Calculated properties

Formula, Space group, System, Theory, Remark, Result
TiNb2Ge6, C222, -, DFT (PBEsol), -, density of states within about 0.4 eV of the Fermi level 0.326 states/eV per atom; shear modulus (Hill average) 115.4 GPa; Young's modulus (Hill average) 275.3 GPa; Poisson's ratio (Hill average) 0.193; longitudinal speed of sound in a polycrystal 6.214 km/s; transverse speed of sound in a polycrystal 3.832 km/s
Ti6MoCo5, "Immm, #71", "substitutional Hf on the Ti site (8-fold site), 1/12 substitution", OFR2, doubtful: it includes the strain energy of another functional's geometry, substitution energy 0.2 eV
Pb4S2SeTe, C2, "neutral Pb interstitial, 32-atom cell, from the pure elements", r2SCAN meta-GGA, -, formation energy 1.9 eV
Zr2CoNi, P21/m, "Al substituting for Co, 12.5% Al", DFT (PBEsol), -, density of states within about 0.4 eV of the Fermi level 0.801 states/eV per atom
(100)-oriented Cs2IrCl4Br2 surface, "I4/mmm, #139", 14.8-Å-thick slab, HSE06 hybrid DFT, -, largest spin moment on one atom 0.672 μB
ordered AgGaSe1.5Te0.5, "C2, #5", "substitutional S on the Se site (site 1 of 2), 1/12 substitution", r2SCAN meta-GGA, -, lattice constant a 12.65 Å; lattice constant b 6.042 Å; lattice constant c 6.147 Å; mean distance from the doped site to its 4 nearest neighbours 2.430 Å; change in volume per atom -0.851 %
Hf2ZrS4Se2, -, atomically thin sheet, HSE06 hybrid DFT, -, computed widest gap near the Fermi level 1.826 eV; computed gap between filled and empty levels 1.826 eV
(110)-oriented TiNbPdZn surface, "P4mm, #99", 7.9-Å-thick slab, r2SCAN meta-GGA, -, surface energy 1.9 J/m2
SnGe2, "Cm, #8", -, HSE12, "doubtful: the average over energy may be far from the value at the Fermi level itself, and can even change the other way", density of states within about 0.4 eV of the Fermi level 0.028 states/eV per atom
Mg2Y6C, C2/m, "(001) surface, 11.4 Å film", DFT (PBEsol), -, density of states within about 0.2 eV of the Fermi level 1.637 states/eV per atom
ordered K0.5Li0.5CuCl2, "I222, #23", -, DFT (PBEsol), -, transverse speed of sound in a polycrystal 1.548 km/s; elastic Debye temperature 181.0 K
Y3PbC, "Pm-3m, #221", -, HSE06 hybrid DFT, -, density of states within about 0.4 eV of the Fermi level 0.390 states/eV per atom